- rhombohedral Ni4SrO8 (R-3m): WC (remark: doubtful: it includes the strain energy of another functional's geometry) formation energy -1.27 eV/atom
- cubic RhBaRbF6 (F-43m): WC formation energy -2.61 eV/atom
- rhombohedral CoGaF6 (R-3): RPA@r²SCAN formation energy -2.38 eV/atom
- trigonal Pb2BaTe3 (P-3m1): SCAN (remark: doubtful: it includes the strain energy of another functional's geometry) formation energy -0.90 eV/atom
- Hf4C2AsS (P-6m2): TPSS (remark: doubtful: it includes the strain energy of another functional's geometry) formation energy -1.28 eV/atom
- triclinic FeS6F2 (P-1), spins ferromagnetic: r²SCAN+rVV10 formation energy -0.72 eV/atom
- InSb3S2Te4 (Pm): r²SCAN+D3(BJ) formation energy -0.23 eV/atom
- PtAlIn (P4/nmm): GGA-PBEsol formation energy -0.67 eV/atom